Simulation summary

r²SCAN predicts that La$_2$RhPtGe$_4$ [No. 38] has an elastic shear modulus of 44.3 GPa, a Young's modulus (Y) of 117 GPa, a Poisson's ratio (μ) of 0.32, a density of 8.60 g/cc, a B of 106 GPa and an A^U of 0.18. r²SCAN predicts that Cu$_3$Zn$_2$ [No. 43] has an ε″ (interband, 3 eV) of 11 and an ε″ (interband, 5 eV) of 5.4. r²SCAN predicts that Rh$_2$Zn$_3$Sn$_2$ [No. 194] has a theoretical fundamental gap including spin–orbit effects of 0.00 eV. r²SCAN gives Hf$_5$Zr$_3$ [No. 25] a maximum ρλ over the transport axes of 20.1 ×10⁻¹⁶ Ω m². r²SCAN predicts that Ca$_3$RuC$_4$ [No. 12] has a N_3d(E$_F$) of Ca in states/(eV·Ca atom) of 0.029, a N_4d(E$_F$) of Ru in states/(eV·Ru atom) of 0.034 and a N_2p(E$_F$) of C in states/(eV·C atom) of 0.036. r²SCAN predicts that LaPd$_2$Al$_9$ [No. 141] has a C11 of 151 GPa, a C12 of 86.2 GPa, a C13 of 77.9 GPa, a C33 of 134 GPa, a C44 of 44.3 GPa and a C66 of 73.5 GPa. r²SCAN predicts that Sc$_3$HfTi$_2$N$_6$ [No. 12] has a C46 of 7.1 GPa. r2SCAN+U predicts that KIn$_2$PuI$_6$ [No. 146] has a magnetization of 0.12 T. r²SCAN predicts that Cr$_2$CoIr [No. 25] has an intraband plasma frequency of 3.35 eV, a Fermi-surface rms average of v$_F$ of 2.89 ×10⁵ m/s, a ρ$_0$ × λ of 14.3 ×10⁻¹⁶ Ω m², a ħω_p,min of 3.31 eV, an ω$_p$,max of 3.40 eV and a product of bulk resistivity and mean free path (ρ$_{0λ}$) along the optimal axis of 12.9 ×10⁻¹⁶ Ω m². r²SCAN predicts that SrNiIrCu [R3m] has a N_4d(E$_F$) of Sr in states/(eV·Sr atom) of 0.081, a N_3d(E$_F$) of Ni in states/(eV·Ni atom) of 0.52, a N_5d(E$_F$) of Ir in states/(eV·Ir atom) of 0.70 and a N_3d(E$_F$) of Cu in states/(eV·Cu atom) of 0.20. r²SCAN predicts that RbV$_2$IO$_8$ [No. 12] has a ΔE$_f$ of -1.80 eV per atom. r2SCAN+U gives AgNiScF6 [P-31c] a CBM effective mass of 0.61 m0. r2SCAN+U predicts that CaW(PO$_4$)$_2$ [No. 12] has a Θ$_{CW}$ of -37 K. r²SCAN predicts that Y$_3$Cu$_4$Zn$_2$ [No. 38] has an ε$_1$ at 633 nm of -1.2 and an ε$_2$ at 633 nm of 12. r²SCAN gives Sc$_2$TiMnSi$_2$ [No. 115] (remark: metallic, and in good metals electrons carry most of the heat) a Pugh's ratio B/G of 1.58, a longitudinal speed of sound of 6.78 km s⁻¹, a shear sound velocity of 3.98 km s⁻¹, a v$_m$ of 4.41 km s⁻¹, a Debye temperature θ$_D$ of 507 K and a minimum lattice thermal conductivity of 1.2 W/(m K). r2SCAN+rVV10 gives Sr$_6$Br$_7$Cl$_5$ [No. 38] an energy separation between the two highest valence bands of 0.15 eV.